crystal	case	method	remark	¹⁷O quadrupole coupling C_Q (eQV_zz/h) [MHz]
InGaZnO4 (amorphous, low density, 5.53 g/cm³)	O atom (bonded to 1 In, 1 Ga and 1 Zn; 3.69 Å from the defect) at interstitial H (charge -1; as a hydroxyl; nearest metals Zn at 2.5 Å, Ga at 2.6 Å, In at 2.7 Å, Zn at 2.8 Å and Ga at 3.0 Å)	LAK on r²SCAN geometries	such values missed their lab check; a learned potential made the glass; the structure isn't a minimum in HSE06; metals trap two of the electrons, and in HSE06 such forms are almost never as stable as charge +1; includes a lasting rearrangement of the glass	-3.44